Computed values

We ran r²SCAN on CaNi₃Pt₂ (P6/mmm, #191) and found that its volume is 15 Å³ per atom. When LiMgN (Pnma) is calculated with PBE, the formation energy is -0.6 eV per atom. We ran r²SCAN on alpha-VIr (Cmmm, #65) (remark: the magnetic order is undecided) and found that its largest atomic moment is 0.23 μB, its magnetisation is 0.00 T, its size of the spin polarisation at Fermi level is 0.0 % and its lead of parallel spins over the best other order is -0.5 meV per magnetic atom. We ran r2SCAN+rVV10 on Tl₂Cu₂HfSe₄ (C2/m, #12) and found that its formation energy is -0.8 eV per atom.